DFT results

barium superoxide (space group P42/mnm) by r²SCAN → density 4.00 g/cm³, energy above competing phases 93 meV/atom, cohesive energy 3.85 eV/atom
MgZn4Se5 (space group Pmn21) by HSE06 → computed least direct gap 2.41 eV
Si5O(AsO4)6 (space group R-3), neutral V(O), O-rich growth conditions by r²SCAN → formation energy 2.27 eV
thallium tetrathiophosphate (space group Pnma) by r2SCAN+rVV10 → density 6.06 g/cm³, energy above competing phases -57 meV/atom, cohesive energy 3.38 eV/atom; vs experiment: density = 6.04 g/cm³ (K3PS4 type, X-ray density, X-ray diffraction)
Ni3Pd2Ga10(01-18) surface (space group R-3m), NM calculation by r²SCAN → surface energy 1.12 J/m²
GaAl5O9 (space group C2/m) by HSE06 → computed band gap 5.71 eV
SrMgSn2O6 (space group R3) by r2SCAN+rVV10 → density 5.99 g/cm³, energy above competing phases 80 meV/atom, cohesive energy 5.14 eV/atom
SrCa3Lu8O16 (space group Pm) by r²SCAN → bulk modulus 130 GPa
Na2Fe3O6(0 0 1) surface (space group P-1) by r2SCAN+U+rVV10 (remark: may be polar) → surface energy 0.91 J/m²
Ga3Mo2S7 (space group P-6) by vdW-DF3-opt2 → formation energy -0.81 eV per atom
Sc5AlN6 (space group C2/m) by r²SCAN → magnetic moment 0.00 μB per atom
TaRhPt(0 0 1) surface (space group Pnma) by r²SCAN → surface energy 2.20 J/m²
CaYNiGa3 (space group Pmmn) by r²SCAN → magnetic moment 0.00 μB per atom
YRh2Si (space group P63/mmc) by r²SCAN → formation energy -1.07 eV per atom
Rb3Sc8S12 (space group P2/m) by r2SCAN+rVV10 → computed band gap 0.00 eV
Mg4ZnS5 (space group I4/m) by r²SCAN → binding energy of a hydrogen-like donor 10.1 meV, orbital radius of a hydrogen-like donor 24.9 Å, static permittivity that screens a point charge 28.5